{"formula": "Ba7O2(O2)5", "sg": "Cmcm", "xc": "r²SCAN", "E_form [eV atom⁻¹]": -2.22}
{"formula": "KFeIrF7", "sg": "Imma", "xc": "r²SCAN", "D_calc [g cm⁻³]": 4.63, "signed distance to the hull of all other phases (positive above) [meV atom⁻¹]": 63, "crystal binding energy relative to isolated atoms [eV atom⁻¹]": 4.16}
{"formula": "LuY2H4", "sg": "R-3m", "xc": "r²SCAN", "E_form [eV atom⁻¹]": -0.63}
{"formula": "CsCo(SO4)2", "sg": "P-1", "xc": "r2SCAN+U", "D_calc [g cm⁻³]": 3.52, "signed distance to the hull of all other phases (positive above) [meV atom⁻¹]": 2}